DFT results

- LaRhCuAl2 (P4/nmm): r²SCAN CIELAB lightness 80, CIELAB red-green coordinate a* 0.00, yellowness (b*) 5, CIELAB chroma C* 5
- tetragonal BaMnCm2S5 (I4/mcm): r²SCAN average electron effective mass 0.82 m₀